Crystal; Space group; Functional; Net magnetic moment [μB/atom]
Rb4Hf3O8; R-3m; DFT (r2SCAN); 0.00
hexagonal LaMn₂Ni₃; #191; DFT (r2SCAN); 1.41
orthorhombic Mn₃Rh; #20; DFT (r2SCAN); 0.00
CrCl2F; Immm; r²SCAN+U; 0.00
hexagonal Co₄Fe₅Ga; #194; DFT (r2SCAN); 1.98
YAgSn; P-62m; DFT-PBE; 0.00
CaNb2O6; Pbcn; hybrid DFT (HSE06); 0.00
Sr2Fe2O5; Pnma; r²SCAN+U; 0.00